Simulation summary

compound, method, remark, result
Rh on an amorphous SiO2 substrate, r2SCAN, a learned potential made the glass, gate electrode EWF 4.847 eV; separated-electrode WF 4.780 eV; work of separation W_sep without relaxation 0.756 J/m2
Pnma LaScO3(001) on Fm-3m Ni(110), r2SCAN+rVV10, an idealized interface; this method failed its lab check, inverse interfacial capacitance density including ionic relaxation -0.1 m²/F; interface contribution to EOT (relaxed ions) 0.0 Å
P-62m Yb3Si5(10-10) on Pnma MoO3(100), r2SCAN+rVV10, -, shortest interatomic distance across the interface 1.64 Å; dipole-induced potential shift at the interface -3.06 eV
"In0.6875Ga0.3125P/In0.0625Al0.375Ga0.5625P heterojunction, coherently strained to (001)-oriented GaAs", HSE06 + SOC, -, electron barrier from the first layer into the second layer 0.044 eV; hole barrier from the first layer into the second layer 0.114 eV; calculated bandgap of the first layer 1.670 eV; calculated bandgap of the second layer 1.829 eV